Ce2GdMn6Si6 (Fmmm) was studied in optPBE-vdW, where its magnetic moment equals 1.2 Bohr magnetons per atom.